When a cadmium-on-lithium substitution in tetragonal Li₂EuGeS₄ (I4̄2m, No. 121) (1 of 8 replaced) is calculated with DFT (r2SCAN) (remark: doubtful), the net spin moment of the cell is 27.96 μB and the largest spin moment on one atom is 6.911 μB.